At the PBEsol on HSE06 geometries level, a substitutional C impurity at the O site neighboring a substitutional S impurity at the O site in quartz (SiO₂) (P3₂21) (charge state +1, total spin 1/2, approximate point group C1) shows a net unpaired spin on all carbon atoms combined of 0.66 electrons, a net unpaired spin on all oxygen atoms combined of 0.13 electrons, a net unpaired spin on all sulfur atoms combined of 0.13 electrons and a net unpaired spin on all silicon atoms combined of 0.08 electrons.
At the ωB97M-V/SMD//B3LYP-D4 level, the aqueous oxidation of the Si-Si bond of SiH2-Si on an edge of a ten-atom cage cut from silicon and capped with H, as on a (100) face (a cluster model of silicon) by H2O2 with NH3 (3 further explicit waters, etchant at 1 mol/L, its parts already together, multistep oxidation) (remark: this method missed its lab check) shows a ΔG‡ at 25 °C (maximum rise in G from the reactants or any prior minimum) of 82.9 kJ mol⁻¹ and a base-10 logarithm of the per-bond Eyring rate in s⁻¹ at 25 °C and a pre-associated etchant concentration of 1 mol L⁻¹ of -1.7.
According to RPBE on r²SCAN geometries, a substitutional Fe impurity at the N site in hexagonal TaN (P6̄m2) (chemical potentials bounded by the elemental phases or spontaneous vacancy formation, competing compounds not considered) (remark: not checked against measurements; may not be converged with the cell's size) has a Fe impurity formation energy in the Ta-rich limit, referenced to bulk Fe of 6.36 eV and a Fe impurity formation energy in the N-rich limit, referenced to bulk Fe of 8.25 eV.
At the HSE06-D3//r²SCAN+rVV10 level, HBr/GaSb(110), clean surface (coverage 0.63 per nm², reacted: split into Br (on Ga) and H (on Sb), 1 Br-H bond opened) (remark: the same calculation in r2SCAN+rVV10 missed its lab check; other products may be lower) shows an E_ads for reactive adsorption from the gas phase (negative if exothermic) of -1.17 eV.
According to r2SCAN, an O atom (bonded to 2 Ga and 1 Zn; 2.44 Å from the defect) at an O vacancy (charge +2; the missing O was bonded to 3 Ga; nearest metals Ga at 1.7 Å, Ga at 2.4 Å, Ga at 2.7 Å, Ga at 2.9 Å and Ga at 3.2 Å) in amorphous Ga-Zn-O with Ga:Zn = 5:1 (remark: such values missed their lab check; a learned potential made the glass) has a C_Q(¹⁷O) of 6.36 MHz and a quadrupolar asymmetry of 0.74.
At the r²SCAN + T-matrix and Boltzmann transport level, a substitutional Fe impurity at the In site in rhombohedral ZnInGaO₄ (R3m) (chemically ordered model, uncharged defects at 1E20/cm³, 5 unpaired e⁻ per defect) (remark: this method missed its lab check; leaves out scattering by the defect's spin or reorientation; the real, disordered material conducts heat much less well) shows a lattice thermal conductivity along the c axis at 300 K of 16.6 W m⁻¹ K⁻¹.
According to LAK on r²SCAN geometries, an O atom (bonded to 4 In; 2.78 Å from the defect) at an O vacancy holding two H (charge 0; as two H on metals; the missing O was bonded to 4 In; nearest metals In at 1.9 Å, In at 2.1 Å, In at 2.4 Å, In at 2.6 Å and In at 3.4 Å) in amorphous In-Zn oxide (In:Zn = 2:1) (remark: such values missed their lab check; a learned potential made the glass) has a C_Q(¹⁷O) of -2.51 MHz.
At the PBEsol level, Zr migration by the interstitial mechanism in α-quartz GeO2 (P3121) (path: the lowest for long-range travel along one line, charge +4) (remark: not checked against measurements) shows an activation barrier for hopping of 0.92 eV.
At the HSE06 on r²SCAN geometries level, a Zn atom (neighbours O at 1.90, 1.93 and 2.01 Å; nearest metal Ga at 3.18 Å; 2.15 Å from the defect) at an O vacancy holding one H (charge 0; as H on metal; the missing O was bonded to 1 In, 1 Ga and 1 Zn; nearest metals Ga at 1.8 Å, Zn at 2.2 Å, In at 2.5 Å, Zn at 3.2 Å and Ga at 3.2 Å) in amorphous In-Ga-Zn-O (In:Ga:Zn = 1:2:1) (remark: not checked against measurements; a learned potential made the glass; the isotropic part lacks core polarization; this form is never the stable one in HSE06) shows an isotropic ⁶⁷Zn hyperfine coupling constant of 38.1 MHz, a smallest-magnitude principal value of the ⁶⁷Zn hyperfine tensor of 33.8 MHz, a ⁶⁷Zn HFC tensor principal value of intermediate magnitude of 35.9 MHz and a largest-magnitude principal component of the zinc-67 hyperfine interaction of 44.5 MHz.
According to PBE0-D3(BJ) on r²SCAN+rVV10 geometries, the reaction Ta-N + H2S → Ta-SH + H-N of one molecule with one Ta-N bond in Ta₃N₅ glass (via the lowest-energy TS located among the bonds studied) (remark: barely checked against measurements; a learned potential made the glass; probably about 0.2 eV too low, to judge by coupled cluster on molecules; the search is unsure in glasses with a metal; the molecule may have easier ways to react; the attacked bond doesn't fully break) has a transition-state energy above the molecule's lowest state beside the bond of 0.35 eV.
According to r2SCAN, a Si vacancy near the Al₂O₃/4H-SiC(0001) interface (interface 1: Al₂O₃ on the (0001) Si-polar face of 4H-SiC, site 5.9 Å into the 4H-SiC, 4 C neighbours) (remark: one site in one model; the same calculation in HSE06 missed its lab check) has a trap energy E_T − E_V for the -1/-2 transition, with E_V of 4H-SiC of 2.01 eV and a trap energy E_T − E_V for the -2/-3 transition, with E_V of 4H-SiC of 2.33 eV.
At the r2SCAN level, Au on an interstitial site at the 90° Lomer dislocation in cubic Si (Fd3̄m) (Burgers vector 1/2⟨110⟩, line along ⟨110⟩, glide plane (001), core structure: 5/7 ring, one defect per 15.4 Å of line) (remark: the crystal between the cell's cores is strongly sheared) shows a nearest-neighbour distance of Au in the bulk, charge state +1 of 2.45 Å and a q_Löwdin(Au), bulk, defect charge +1 of 0.77 e.
At the PBEsol ΔSCF on r²SCAN+rVV10 geometries level, a surface O atom (bonded to In, and to W of the adsorbate; 1.0 Å above the adsorbate-free surface's top heavy atom) beside reacted WF6 (split into F5W (on In and O) and F (on In)) on bare bixbyite In2O3(111) (coverage 0.56 per nm²) (remark: its lab check passed, but had no case like this; other products may be lower; less sure, as electrons probably drifted into a level that the hole pulls down) shows an E_B(O 1s) (adsorbate-free surface E_vac = 0, calibrated to one experimental line) of 537.02 eV and an O 1s core-level shift with respect to the substrate line of 1.92 eV.
According to LAK on r²SCAN geometries, heavily lithium-doped ZnSe (F-43m, 1.4×10²¹ dopant atoms/cm³ on 6.25% of the zinc sites) (neutral dopants arranged periodically, fixed undoped r2SCAN cell, without spin-orbit interaction) (remark: the same calculation in HSE06 missed its lab check) has a ΔE_BM (pristine host, rigid-band model, equal hole density) of 0.414 eV, a Drude effective mass for an equal density of holes in the rigid bands of the undoped host of 0.741 mₑ and an unscreened plasma energy of the undoped host in the rigid-band approximation at the same hole concentration of 1.60 eV.
At the r2SCAN level, the Zn interstitial in InAs (q = +2) (remark: the host's gap nearly or wholly closes in this functional) shows a smallest eigenvalue of the on-site force-constant matrix of Zn of 3.1 eV/Å², an on-site IFC of Zn (intermediate axis) of 3.2 eV/Å² and a largest eigenvalue of the on-site force-constant matrix of Zn of 3.2 eV/Å².
According to rev-vdW-DF2, the decomposition of adsorbed TaI₅ to adsorbed TaI₄ and adsorbed I on silicon-terminated TaSi₂(101̄2) with 11.8 preadsorbed silicon atoms per square nanometer (1.53 nm² surface supercell) (remark: this method missed its lab check on clean surfaces' barriers; the saddle has no imaginary mode on a rigid slab) has an E_a,app (from the gas-phase reactant) of -2.11 eV.
According to rev-vdW-DF2, CH₃ adsorbed on the N(CH₃)₂-precovered Al-terminated Al₃Ta(110) surface (3.6 N(CH₃)₂/nm²) (1.4 nm² surface supercell) has a minimum adsorbate–surface C–Al distance of 2.04 Å and an internal C-H bond length of the adsorbate of 1.10 Å.
According to r²SCAN+rVV10, the etch step F(g) → F (on its neighbour Ge), with none of the surface's bonds parted (the first reaction of F• near the Ge-Ge back bond of (*Ge)2GeBr2; once the site has reacted with 1 Br2) on (2×1) Ge(100) with Br on every dimer atom, one each (surface unit cell of 1.28 nm²) (remark: includes the strain of a crowded layer; one ligand starts as a bridge to another atom; the etchant has already bound at the start; the saddle may be that of another motion) has a ZPVE correction to the energy barrier measured from the first point of the pathway of -0.03 eV and a change in zero-point energy from the separated reactants to the transition state of 0.02 eV.
According to HSE06-D3(BJ)//r²SCAN+rVV10, the reaction La* + 3 F* + CF3COOH(g) → La vacancy + LaF2(CF3COO)(g) + HF(g) at a top La atom (originally bonded to 9 F) on LaF3(0001) (1.33 nm² cell) (remark: r2SCAN+rVV10 missed its lab check on which materials etch) has an energy change of the overall reaction per etched atom of 5.58 eV.
According to PBEsol ΔSCF on r²SCAN+rVV10 geometries, a C atom (bonded to 3 H and Al; one of 2 alike) of intact adsorbed AlMe2Cl on TiN(111), with a full layer of NH in the places of the next N (coverage 1.08 per nm²) (remark: not checked against measurements; an idealized termination; a bond of the surface opens; the hole is probably overscreened in this small cell) has a ΔBE(C 1s) vs. C bonded to 3 H and Al in AlMe2Cl(g) (adsorbate-free surface work function added) of -3.84 eV.
According to r2SCAN, a substitutional Sr impurity at the Hf site neighboring the H interstitial in monoclinic HfO₂ (P2₁/c) (q = -1) (remark: such values missed their lab check, which had only other elements; the frozen core may make Hf's shifts 10 to 20% too large) has a Hf 4f initial-state CLS (binding-energy scale, perfect-crystal reference) of one atom at a distance of 2.8 Å from the defect centre of -0.07 eV, a Hf 4f initial-state CLS (binding-energy scale, perfect-crystal reference) of one atom at a distance of 3.1 Å from the defect centre of 0.00 eV and a Hf 4f initial-state CLS (binding-energy scale, perfect-crystal reference) of one atom at a distance of 4.0 Å from the defect centre of -0.14 eV.
According to RPBE//rev-vdW-DF2, SiH₂I₂* → SiHI₂* + H* on the Si-terminated CoSi₂(111) surface with 1.8 PF₃/nm² preadsorbed (1.12 nm² surface supercell) (remark: any barrier to entering the layer is left out) has an E_a,app (from the gas-phase reactant) of 0.88 eV.
According to binary-encounter-Bethe (BEB) theory on Hartree-Fock orbitals with an ωB97M-V threshold, gaseous SbMe2(OiPr) (name: isopropoxodimethylantimony) (remark: not checked against measurements) has a rate coefficient for ionization by electron impact (Maxwell–Boltzmann distribution, k_BT_e = 2 eV) of 5.8e-16 m³/s, a rate coefficient for ionization by electron impact (Maxwell–Boltzmann distribution, k_BT_e = 3 eV) of 4.1e-15 m³/s, a rate coefficient for ionization by electron impact (Maxwell–Boltzmann distribution, k_BT_e = 5 eV) of 2.6e-14 m³/s and a rate coefficient for ionization by electron impact (Maxwell–Boltzmann distribution, k_BT_e = 10 eV) of 1.3e-13 m³/s.
At the r2SCAN level, one He atom captured by the Si monovacancy in hexagonal VSi₂ (P6₂22) (7 Si and 5 V around the helium atom) shows a shortest He-Si interatomic distance of 2.41 Å, a shortest He-V interatomic distance of 2.56 Å and a He offset from the closest perfect-lattice Si position (a vacancy) of 0.26 Å.
According to rev-vdW-DF2, Ni-terminated δ-Ni₂Si(100) slab with F in a subsurface interstitial position (axes b < a < c, 1.9 F atoms/nm², most stable site up to 2.15 Å deep) (remark: this method missed its lab check on pure metals; the clean slab may be magnetic) has a fluorine incorporation energy for μ_F = E(HF) − ½ E(H₂) (gas-phase references, negative if exothermic) of 2.45 eV.
According to ωB97M-V/C-PCM//B3LYP-D4 with no outer waters, the ligand-exchange equilibrium [Zn(H₂O)₆]²⁺ + C₁₀H₈N₂ ⇌ [Zn(C₁₀H₈N₂)(H₂O)₄]²⁺ + 2 H₂O in water (ligand, in any protonation state: 2,2′-bipyridine) (remark: the same calculation in ωB97M-V/SMD missed its lab check) has a log₁₀ K_bind (25 °C) of 11.1.
According to HSE06+D3(BJ), an S vacancy near the interface of amorphous SiO2 on monolayer MoS2 (1.5 Å into the monolayer MoS2 from interface 1, at a site bonded to 3 Mo) (remark: one site in one model; a broken-symmetry spin state; this method missed its lab check) has a CTL (0/-1) referenced to the VBM of single-layer MoS₂ of 1.45 eV, a (0/-1) thermodynamic charge transition level referenced to the conduction-band minimum of monolayer MoS₂, positive downward of 0.67 eV, a (0/-1) charge transition level above the a-SiO₂ VBM of 4.15 eV and an E_C − E_t (0/-1, a-SiO₂) of 3.33 eV.
According to r²SCAN on HSE06 geometries, Mo on Al's site in wurtzite AlN (P63mc) (charge -1, spin 2, about C1 symmetry, nucleus: Al with 4 N at 1.86 to 1.91 Å, 3.13 Å from the atom with the most spin) (remark: the isotropic part lacks core polarization) has an isotropic hyperfine parameter a for ²⁷Al of 6.43 MHz and an axial part b of the aluminum-27 hyperfine interaction (A∥ = A_iso + 2b) of 0.45 MHz.
At the HSE06 level, Zn on Hf's site near the interface of amorphous HfO2 on amorphous In3GaZn2O8 (0.9 Å into the amorphous HfO2 from interface 2, at a site bonded to 8 O) (remark: one site in one model; a metastable level; includes a wider rearrangement of the stack; involves a charge at which the stack's own anions bond to each other; not converged with the cell's size; this method missed its lab check; includes rebonding) shows a mass-weighted structural difference between the equilibrium geometries in charge states +2 and +1 of 8.4 amu^½ Å.
At the r2SCAN level, Fe on Ga's site next to a vacancy of N in wurtzite GaN (P63mc) (net spin 5 μB at charge +3 and 4 μB at charge +2, in a metastable form at charge +2) (remark: one charge would lose its carrier to a band) shows a generalised configuration coordinate offset ΔQ between the +3 and +2 charge states of 5.10 amu^½ Å and a largest shift in atomic position between the relaxed +3 and +2 charge states of 0.58 Å.
According to r2SCAN, a Zn atom (bonded to 4 O; 2.49 Å from the defect) at interstitial H (charge +1; as a hydroxyl; nearest metals Zn at 2.5 Å, Zn at 2.5 Å, Zn at 2.5 Å, Zn at 2.8 Å and Zn at 2.8 Å) in amorphous Ga-Zn-O with Ga:Zn = 1:2 (remark: such values missed their lab check; a learned potential made the glass) has a C_Q (e²qQ/h) of ⁶⁷Zn of 18.2 MHz and a quadrupolar asymmetry of 0.74.
According to rev-vdW-DF2, CH2CHCC adsorbed on Rh(100) has a minimum adsorbate–surface C–Rh distance of 2.00 Å, a longest C-C bond length in the adsorbate of 1.46 Å and a d_max(C-H) within the adsorbate of 1.11 Å.